First-principles data

V5RhGa2 (space group P-4m2, tetragonal) by LDA -> density of states within about 0.2 eV of the Fermi level 0.711 states/eV per atom